crystal & symmetry & system & theory & remark & result & lab value \\
\hline
Zn5S2SeTe2 & C222 & - & MACE-MPA-0 (machine-learned potential) & - & shear modulus (Hill average) 22.19 GPa; Young's modulus (Hill average) 58.29 GPa; highest zone-centre vibration of the computed cell 269.2 cm⁻¹; energy relative to the Imm2 order -0.527 meV/atom & - \\
ordered Sn$_{0.5}$Ge$_{0.5}$S & Pmc2$_1$, orthorhombic & - & DFT (LDA) & - & shear modulus (Hill average) 29.36 GPa; Young's modulus (Hill average) 72.60 GPa; Poisson's ratio (Hill average) 0.236 & - \\
LiNiSn$_2$ & P-3m1, trigonal & - & MACE-MPA-0 (machine-learned potential) & - & shear modulus (Hill average) 20.88 GPa; Young's modulus (Hill average) 52.82 GPa; elastic constant C11 75.11 GPa; elastic constant C12 33.62 GPa; elastic constant C13 22.20 GPa; elastic constant C33 45.57 GPa & - \\
hexagonal diamond elemental silicon & - & - & DFT (PBEsol) & - & shear modulus (Hill average) 60.42 GPa; Young's modulus (Hill average) 149.2 GPa; elastic constant C11 185.0 GPa; elastic constant C12 54.61 GPa; elastic constant C13 38.50 GPa & Si (Fd-3m): shear modulus = 64.1 GPa, Young's modulus = 165 GPa (bulk) \\
Hg2SeTe & P3m1 & - & DFT (PBE) & doubtful & shear modulus (Hill average) 11.77 GPa; Young's modulus (Hill average) 31.91 GPa; elastic constant C11 52.84 GPa; elastic constant C12 32.33 GPa; elastic constant C13 24.01 GPa; elastic constant C33 65.32 GPa & - \\
ordered Si$_{0.5}$Ge$_{0.5}$ & P6$_3$/mmc, hexagonal & - & GFN1-xTB (tight binding) & - & shear modulus (Hill average) 42.37 GPa; Young's modulus (Hill average) 111.8 GPa; elastic constant C11 155.6 GPa; elastic constant C12 57.27 GPa; elastic constant C13 77.89 GPa; elastic constant C33 206.6 GPa & - \\
LuGdIn2 & Fm-3m & - & MACE-MPA-0 (machine-learned potential) & - & shear modulus (Hill average) 11.27 GPa; Young's modulus (Hill average) 31.71 GPa; elastic constant C11 57.83 GPa; elastic constant C12 56.69 GPa; elastic constant C44 34.84 GPa; Poisson's ratio (Hill average) 0.407 & - \\
Cd$_3$Cu$_4$O$_7$ & Imm2, orthorhombic & - & SevenNet-0 (machine-learned potential) & - & shear modulus (Hill average) 23.93 GPa; Young's modulus (Hill average) 65.89 GPa; Poisson's ratio (Hill average) 0.377; longitudinal speed of sound in a polycrystal 4.212 km/s; transverse speed of sound in a polycrystal 1.875 km/s; elastic Debye temperature 273.2 K & - \\
Nb$_3$Al$_3$C$_5$ & P6$_3$/mmc, hexagonal & - & PET-MAD-S 1.6 (machine-learned potential) & - & shear modulus (Hill average) 135.2 GPa; Young's modulus (Hill average) 333.4 GPa; elastic constant C11 402.6 GPa; elastic constant C12 161.5 GPa; elastic constant C13 114.6 GPa; elastic constant C33 313.4 GPa & - \\
Ga3As2Bi & I-4m2 & on the lattice of Ga3P2Bi & PET-OMAD-S (machine-learned potential) & - & shear modulus (Hill average) 28.09 GPa; Young's modulus (Hill average) 75.35 GPa; elastic constant C11 123.5 GPa; elastic constant C12 47.40 GPa; elastic constant C13 65.43 GPa; elastic constant C33 109.5 GPa & - \\
Mg5Se4Te & I-4m2 & - & PET-MAD-S 1.6 (machine-learned potential) & - & shear modulus (Hill average) 17.16 GPa; Young's modulus (Hill average) 45.64 GPa; elastic constant C11 72.79 GPa; elastic constant C12 24.10 GPa; elastic constant C13 38.29 GPa; elastic constant C33 56.12 GPa & - \\
LiBeP & P4/nmm, tetragonal & - & DFT (PBE) & - & shear modulus (Hill average) 43.15 GPa; Young's modulus (Hill average) 105.4 GPa; elastic constant C11 174.6 GPa; elastic constant C12 7.75 GPa; elastic constant C13 23.80 GPa & - \\
AsSbSeTe$_2$ & R3m, rhombohedral & - & DFT (LDA) & - & shear modulus (Hill average) 26.89 GPa; Young's modulus (Hill average) 66.50 GPa; elastic constant C11 101.4 GPa; elastic constant C12 24.13 GPa; elastic constant C13 26.71 GPa & - \\
Rb$_2$Hf$_2$O$_5$ & P4/mmm, tetragonal & - & SevenNet-l3i5 (machine-learned potential) & - & shear modulus (Hill average) 42.80 GPa; Young's modulus (Hill average) 110.8 GPa; elastic constant C11 169.7 GPa; elastic constant C12 125.2 GPa; elastic constant C13 42.61 GPa; elastic constant C33 109.9 GPa & - \\
MgY4ScRh2 & R-3m & - & PET-OMat-S (machine-learned potential) & - & shear modulus (Hill average) 16.20 GPa; Young's modulus (Hill average) 44.70 GPa; elastic constant C11 87.91 GPa; elastic constant C12 57.93 GPa; elastic constant C13 52.05 GPa; elastic constant C33 67.74 GPa & - \\
HfVO$_4$ & P2$_1$/c, monoclinic & - & PET-OMat-S (machine-learned potential) & - & shear modulus (Hill average) 99.89 GPa; Young's modulus (Hill average) 258.8 GPa; Poisson's ratio (Hill average) 0.295; longitudinal speed of sound in a polycrystal 6.980 km/s; transverse speed of sound in a polycrystal 3.760 km/s; elastic Debye temperature 553.8 K & - \\